Computed values

| formula | symmetry | case | theory | result |
|---|---|---|---|---|
| WMo2Cr | P4/mmm | (110) surface plane, 8.7 Å film | DFT-PBEsol | vacuum work function 4.75 eV |
| BaCa3Al8 | R3m | - | rVV10 | DOS near EF (about ±0.4 eV) 0.519 states/eV per atom |
| Zr2ZnN | Cmcm | (100) surface plane, 4.9 Å film | DFT-r2SCAN | vacuum work function 3.32 eV |
| YIr5 | P6/mmm | - | DFT (LDA) | DOS near EF (about ±0.4 eV) 1.246 states/eV per atom |